Simulation summary

Task: estimate the hybrid DFT (HSE06) result for the (100) surface of Al<sub>5</sub>P<sub>3</sub>As<sub>2</sub> (#5) (slab thickness = 8.8 Å).
Answer: ionisation energy 5.58 eV

Task: estimate the DFT (PBEsol) result for a Zr atom occupying a Hf lattice site (ZrHf) in HfTi<sub>5</sub>C<sub>3</sub> (#12) (1/4 substitution).
Answer: substitution energy E<sub>sub</sub> 0.16 eV

Q: What does DFT (r2SCAN) give for the (100) surface of FeNi<sub>6</sub> (#139) (slab thickness = 3.7 Å)?
A: The WF is 4.16 eV.

Task: estimate the hybrid DFT (HSE06) result for a neutral vacancy on the Au sublattice (VAu) in Ba<sub>2</sub>AuSi (#160) (periodic cell with 28 atoms).
Answer: DOS near E<sub>F</sub> (about ±0.4 eV) 0.551 states/eV per atom

Q: What does DFT (r2SCAN) give for a neutral H interstitial in Ag2TeS (Cmc21) (32-atom cell)?
A: The maximum host-atom displacement is 1.095 Å.

Q: What does PBEsol+DMFT give for a thin film exposing the (001) face of MgScNi (about 8 Å thick, orientation given in the ordered crystal's axes, with indium in place of the outermost magnesium)?
A: The largest paramagnetic-state d-shell local moment at long times is 0.041 μB, the maximum instantaneous local moment of a d shell is 0.997 μB and the quasiparticle mass renormalisation is 1.062.

Q: What does Stillinger-Weber (force field) give for the (010) surface of Cd<sub>4</sub>HgS<sub>5</sub> (#44) (slab thickness = 10.3 Å)?
A: The surface energy γ is 0.92 J m⁻².

Q: What does DFT (PBEsol) give for Ba<sub>2</sub>Ag (#62)?
A: The DOS near E<sub>F</sub> (about ±0.4 eV) is 1.139 states/eV per atom.

Task: estimate the DFT (LDA) result for PdFeTe<sub>2</sub> (#164) (remark: doubtful).
Answer: min. optical phonon freq. at Γ (imag. as negative) 83.88 cm^-1

Task: estimate the DFT (PBEsol) result for the (100) surface of Ce<sub>2</sub>Pd<sub>2</sub>Pb (#127) (slab thickness = 3.9 Å).
Answer: surface energy γ 1.41 J m⁻²

Task: estimate the r2SCAN+rVV10 result for a neutral Ta self-interstitial (Ta<sub>i</sub>) in TaNiTe<sub>2</sub> (#53) (periodic cell with 32 atoms).
Answer: DOS near E<sub>F</sub> (about ±0.4 eV) 0.427 states/eV per atom

Task: estimate the hybrid DFT (HSE06) result for the (10-10) surface of NiCu<sub>5</sub> (#164) (slab thickness = 4.3 Å).
Answer: total magnetic moment per atom 0.16 μB per atom